DFT results

MACE-MPA-0 (machine-learned potential) predicts that TaPdAg [I4mm] has a lowest optical phonon at the zone centre (negative if imaginary) of 129.3 cm⁻¹.
GGA-PBEsol predicts that Rb2NaBi [P63/mmc] has a lowest optical phonon at the zone centre (negative if imaginary) of 28.67 cm⁻¹.
PET-MAD-S 1.6+D3(BJ) (machine-learned potential) predicts that CdAs2S4 [R-3m] has a lowest optical phonon at the zone centre (negative if imaginary) of 44.33 cm⁻¹.
Stillinger-Weber (force field) predicts that Hg6SSe2Te3 [Pmm2] has a lowest optical phonon at the zone centre (negative if imaginary) of 29.92 cm⁻¹.